When a thin (100)-oriented layer of AsRhV (≈12 Å thick, As → Bi substitution at the outermost As sites) is calculated with GGA-PBEsol, the theoretical band gap is 0.0 eV.